First-principles data

At the r2SCAN+rVV10 level, amorphous Zr50Bi36Ti14 oxide (remark: a learned potential made the glass) shows a mass per unit volume of 6.589 g/cm3, a Young's modulus E of 93.8 GPa, an average cation coordination of 5.92, a bond length averaged over all bonds of 2.160 Å and a formation energy of -2.86 eV/atom.

According to r²SCAN, amorphous Zr40B32Ir18Cu10 (remark: a learned potential made the glass) has a mass per unit volume of 8.990 g/cm3, a mean coordination number of 11.0, a bond length averaged over all bonds of 2.729 Å and a formation energy of -0.490 eV/atom.

According to r2SCAN+rVV10, a-Ta-Si-Al-O (cation ratio Ta:Si:Al = 55:31:14) (remark: a learned potential made the glass) has a mass per unit volume of 5.364 g/cm3, a Young's modulus E of 77.8 GPa, an average cation coordination of 4.80, a bond length averaged over all bonds of 1.837 Å and a formation energy of -3.01 eV/atom.

According to r2SCAN+rVV10, a-La-Nb-Zr-O (cation ratio La:Nb:Zr = 50:38:12) (remark: a learned potential made the glass) has a mass per unit volume of 5.632 g/cm3, a Young's modulus E of 85.4 GPa, an average cation coordination of 6.51, a bond length averaged over all bonds of 2.282 Å and a formation energy of -3.44 eV/atom.

According to r2SCAN+rVV10, a-Al-Hf-Zr-O (cation ratio Al:Hf:Zr = 39:37:24) (remark: a learned potential made the glass) has a mass per unit volume of 6.433 g/cm3, a Young's modulus E of 154 GPa, an average cation coordination of 5.76, a bond length averaged over all bonds of 2.022 Å and a formation energy of -3.52 eV/atom.

According to r²SCAN, amorphous Ni50B35Ta15 (remark: a learned potential made the glass) has a mass per unit volume of 10.06 g/cm3, a bond length averaged over all bonds of 2.392 Å and a formation energy of -0.229 eV/atom.

According to r2SCAN+rVV10, a-Si-P-O (cation ratio Si:P = 75:25) (remark: a learned potential made the glass) has a mass per unit volume of 2.261 g/cm3, a Young's modulus E of 57.1 GPa, an average cation coordination of 4.02, a bond length averaged over all bonds of 1.605 Å and a formation energy of -2.77 eV/atom.

At the r2SCAN+rVV10 level, amorphous germanium-antimony-phosphorus-sulfur (50 at.% Ge, 8 at.% Sb, 11 at.% P and 31 at.% S) (remark: a learned potential made the glass) shows a mass per unit volume of 4.202 g/cm3, a Young's modulus E of 47.8 GPa, a mean coordination number of 3.23, a bond length averaged over all bonds of 2.428 Å and a formation energy of -0.0302 eV/atom.